Simulation summary

Ge(001)-(2×1)-Cl surface, reaction SiH4(g) + Cl* → SiH3* + HCl(g) (exchange with a surface group; the two bonds swap partners) at a surface Sn atom next to Ge, 2.56 nm² slab cell by r²SCAN+rVV10 => length of the new Si-Sn bond in the product 2.59 Å